Computed values

Formula & Space group & Functional & Remark & Formation energy from the elements [eV atom⁻¹] & observed \\
\hline
W$_2$NbC$_3$ & P$\bar{3}$m1, trigonal & DFT (PBE) & - & -0.09 & - \\
La2PtIn5Ga5 & I-4m2 & AM05 & doubtful: it includes the strain energy of another functional's geometry & -0.38 & - \\
CoNiSn$_2$ & Pmma, orthorhombic & SevenNet-0 (machine-learned potential) & - & -0.15 & - \\
CrMn2AlN & P4/mmm & DFT (LDA) & - & -0.53 & - \\
ZrHfS4 & P4/mmm & DFT (r2SCAN) & doubtful: it includes the strain energy of another functional's geometry & -1.47 & - \\
CdZnIn$_4$O$_8$ & F$\bar{4}$3m, cubic & SevenNet-l3i5 (machine-learned potential) & - & -1.48 & - \\
VWO$_4$ & I$\bar{4}$m2, tetragonal & rev-vdW-DF2 & - & -2.28 & - \\
PtNiGeSi & Pm & DFT (PBEsol) & - & -0.55 & - \\
InGaAsP & P1, triclinic & DFT (PBE) & - & -0.28 & - \\
YNbSe2Te2 & P-6m2 & vdW-DF & doubtful: it includes the strain energy of another functional's geometry & -0.80 & - \\
Zr$_3$N$_4$ (zirconium(IV) nitride) & I$\bar{4}$3d, cubic & PET-OMAD-S (machine-learned potential) & - & -1.47 & - \\
TiMnO$_4$ & Cmmm, orthorhombic & DFT (PBEsol) & - & -2.44 & - \\
Ti2Sn3O10 & Cmm2 & DFT (PBE) & - & -2.15 & - \\
Re$_2$S$_2$SeTe & P3m1, trigonal & LAK & doubtful: it includes the strain energy of another functional's geometry & -0.07 & - \\
PdPtSbBi & P3m1, trigonal & revTPSS & doubtful: it includes the strain energy of another functional's geometry & -0.32 & - \\
Cu$_3$In$_4$Sn & P4mm, tetragonal & PET-OMat-S (machine-learned potential) & doubtful: it includes the strain energy of another functional's geometry & 0.11 & - \\
AuPbO2 & P63/mmc & DFT (LDA) & doubtful: it includes the strain energy of another functional's geometry & -0.70 & - \\
CsRbTiBr$_3$I$_3$ & C2, monoclinic & DFT (PBE) & - & -1.62 & - \\
InAlSe3 & R-3 & DFT (PBEsol) & - & -0.64 & - \\
VGa$_2$ & P6$_4$22, hexagonal & DFT (PBEsol) & - & -0.07 & - \\
GeF2 & P42/mnm & PET-MAD-S 1.6 (machine-learned potential) & doubtful: it includes the strain energy of another functional's geometry & -1.96 & GeF2 (P212121): formation enthalpy = -157.35 kcal/mol, or -2.2745 eV/atom (298 K) \\
MoReS$_2$Se$_2$ & P$\bar{6}$m2, hexagonal & r²SCAN+D3(BJ) & - & -0.58 & - \\
Al4AsN3 & Cm & DFT (r2SCAN) & - & -1.02 & - \\
Rb2Li2AsBr & R3m & DFT (PBE) & - & -0.69 & - \\